We ran DFT (r2SCAN) on hexagonal GaAuO2 [P63/mmc] and found that its field gradient Vzz (Ga) is 3.88 ×10²¹ V/m², its field gradient's asymmetry (Ga) is 0.00, its quadrupole coupling size (Ga) is 16.0 MHz, its highest NQR line (Ga) is 8.01 MHz, its field gradient Vzz (O) is 4.31 ×10²¹ V/m² and its field gradient's asymmetry (O) is 0.00.